MgSc₃Ir₂ (#123) | HSEsol+SOC | theoretical electronic band gap 0.0 eV
Nb₂Mo₂O₁₁ (#166) | HSE12 | theoretical electronic band gap 4.1 eV
CdAlSbS (#160), (112̄0) surface plane, slab thickness = 8.5 Å | HSE | theoretical electronic band gap 2.1 eV
CaLa₄Te₅ (#139), (110) surface plane, slab thickness = 12.7 Å | HSE | theoretical electronic band gap 0.0 eV